DFT results

PBEsol gives the (010) face of Mn3NaO6 [#12] (12.6 Å slab) a net magnetization of 0.93 Bohr magnetons per atom.